1. bare Si(100)-p(2x2) slab with buckled dimers compared with an amorphous HfO2 slab terminated by 6.7 OH per nm², initial uptake of Ge2H6 with no inhibitor, at 10 Pa precursor: transition-state theory on optB88-vdW//r²SCAN+rVV10 (no better than guessing on published processes) (remark: r2SCAN+rVV10 missed its lab check on sticking probabilities; first steps on ideal surfaces, not a film's selectivity; one patch of a glass that a learned potential made; the limits are for a further step that takes 1 s or no time; this approach missed its lab check on selectivity; uptake on HfO2 is rough) lower limit of log₁₀[r_uptake(bare Si)/r_uptake(HfO2)] at 400 °C 4.9, lower limit of log₁₀[r_uptake(bare Si)/r_uptake(HfO2)] at 500 °C 4.2, lower limit of log₁₀[r_uptake(bare Si)/r_uptake(HfO2)] at 600 °C 2.6, upper bound on log10 of the ratio of the uptake rate on bare Si to that on HfO2 at 400 °C 7.4, upper bound on log10 of the ratio of the uptake rate on bare Si to that on HfO2 at 500 °C 6.5, upper bound on log10 of the ratio of the uptake rate on bare Si to that on HfO2 at 600 °C 6.5